r2SCAN+rVV10 run on Sb1.75Bi0.25Se3 in Pnma, random alloy finished: ΔE_f = -0.31 eV/atom
r²SCAN run on YAlSi in Cmcm finished: ΔE_f = -0.67 eV/atom
r²SCAN run on CuV6O15 in P-1 finished: ΔE_f = -2.38 eV/atom
r2SCAN+U run on BaCdCoF6 in P-31c finished: ΔE_f = -2.98 eV/atom
r²SCAN run on Cu2SiSe0.75S2.25 in Cc, random alloy finished: ΔE_f = -0.49 eV/atom
r²SCAN run on Ni1−xPdx (x = 0.746) in Fm-3m, random alloy finished: ΔE_f = 0.01 eV/atom
r²SCAN run on La4NiO8 in Cmmm finished: ΔE_f = -3.04 eV/atom
r²SCAN run on Ag6SiO4(SO4) in I4_1/amd finished: ΔE_f = -1.08 eV/atom
r2SCAN+rVV10 run on copper(I) iodide in P-3m1 finished: ΔE_f = -0.18 eV/atom; vs experiment: CuI (marshite, F-43m): formation enthalpy -67.8 kJ/mol, or -0.351 eV/atom (298 K)
r²SCAN run on CoRh2Se4 in C2/m finished: ΔE_f = -0.44 eV/atom
r²SCAN run on ZrxCe1−xO2 (x = 0.743) in Fm-3m, random alloy finished: ΔE_f = -3.68 eV/atom
r²SCAN run on Sr3Al3NbSi2O14 in P321 finished: ΔE_f = -3.28 eV/atom
r²SCAN run on BaCu2P4 in Fddd finished: ΔE_f = -0.58 eV/atom
r²SCAN run on Sr(AgxRh1−x)2Ge2 (x = 0.25) in I4/mmm, random alloy finished: ΔE_f = -0.67 eV/atom
r2SCAN+rVV10 run on Li2TcI6 in R-3 finished: ΔE_f = -0.75 eV/atom
r²SCAN run on CuAlxGa1−xS2 (x = 0.75) in I-42d, random alloy finished: ΔE_f = -0.91 eV/atom